Task: estimate the LDA on r2SCAN+rVV10 geometries result for a vacuum-separated ZrO₂ (101) slab containing 2 cation planes and constructed from the tetragonal structure (space group P42/nmc) (reference cell for hkl: 3.6 × 3.6 × 5.2 Å, adsorbate loading per face: 4 H₂O per 45 Å²) (remark: not checked against measurements; sensitive to the arrangement of H).
Answer: vacuum-level difference ΔE_vac between the two sides (absolute value) 0.00 eV